| Formula | System | Theory | Remark | Result |
|---|---|---|---|---|
| near-interfacial Al-on-In defect (H added) in Al2O3 (amorphous) on In2O3(001) (bixbyite) | 6.6 Å into the bixbyite In2O3 from interface 1 | HSE06 hybrid DFT | one site in one model; its depth differs with its charge; this method missed its lab check | isotropic O-17 hyperfine coupling of the atom with the most spin (charge state +2) -61.0 MHz |
| O vacancy with 2 added H atoms near the amorphous Al2O3/amorphous InGaZn4O7 interface | 5.2 Å into the amorphous Al2O3 from interface 1 | HSE06 hybrid DFT | one site in one model; this method missed its lab check | isotropic O-17 hyperfine coupling of the atom with the most spin (charge state +1) -121.5 MHz |
| interstitial C near SiO2 on the (0001) and (000-1) faces of 4H-SiC | 4.5 Å into the amorphous SiO2 from interface 2, the C face, (000-1), of 4H-SiC against SiO2, bonded to 1 O + 1 Si at charge +2, bonded to 1 O + 2 Si at charge -2 | HSE06 hybrid DFT | one site in one model; this method missed its lab check | isotropic O-17 hyperfine coupling of the atom with the most spin (charge state +1) -29.9 MHz |
| interstitial-type O defect near the boundary of non-crystalline HfO2 on non-crystalline In3GaZn2O8 | 1.8 Å into the amorphous In3GaZn2O8 from interface 1, bonded to 1 Hf + 1 O at charge +2, bonded to 1 Hf + 2 Zn at charge -2 | HSE06 hybrid DFT | one site in one model; its depth differs with its charge; this method missed its lab check | isotropic O-17 hyperfine coupling of the atom with the most spin (charge state +1) -51.4 MHz |
| O dangling bond (backed by one Si) near the interface of SiO2 on Si0.75Ge0.25(110) strained to Si | 5.8 Å into the amorphous SiO2 from interface 1 | HSE06 hybrid DFT | one site in one model; this method missed its lab check | isotropic O-17 hyperfine coupling of the atom with the most spin (charge state 0) -33.8 MHz |
| O vacancy with 2 added F atoms near the amorphous HfO2/amorphous In2O3 interface | 2.0 Å into the amorphous HfO2 from interface 1 | HSE06 hybrid DFT | one site in one model; this method missed its lab check | isotropic O-17 hyperfine coupling of the atom with the most spin (charge state +1) -57.0 MHz |
| interstitial-type O defect near the boundary of non-crystalline SiO2 on non-crystalline InGaZnO4 | 0.4 Å into the amorphous InGaZnO4 from interface 2, bonded to 1 O + 1 Si at charge +1, bonded to 1 Si + 1 Zn at charge -2 | HSE06 hybrid DFT | one site in one model; the defect moves or rebonds away from this site; this method missed its lab check | isotropic O-17 hyperfine coupling of the atom with the most spin (charge state -1) -55.2 MHz |
| interstitial-type O defect near the boundary of non-crystalline Al2O3 on non-crystalline InGa3Zn2O8 | 0.9 Å into the amorphous InGa3Zn2O8 from interface 2, bonded to 1 Al + 1 In + 1 O at charge +2, bonded to 1 Ga + 1 In + 1 Zn at charge -2 | HSE06 hybrid DFT | one site in one model; the defect moves or rebonds away from this site; its depth differs with its charge; this method missed its lab check | isotropic O-17 hyperfine coupling of the atom with the most spin (charge state -1) -54.9 MHz |
| an O dangling bond (backed by two Hf) near the interface of amorphous HfO2 on monolayer WS2 | 1.2 Å into the amorphous HfO2 from interface 1 | HSE06+D3(BJ) | one site in one model; this method missed its lab check | isotropic O-17 hyperfine coupling of the atom with the most spin (charge state 0) -42.8 MHz |
| O vacancy with 2 added F atoms near the amorphous HfO2/amorphous InGaZnO4 interface | 0.0 Å into the amorphous HfO2 from interface 1 | HSE06 hybrid DFT | one site in one model; this method missed its lab check | isotropic O-17 hyperfine coupling of the atom with the most spin (charge state +1) -59.4 MHz |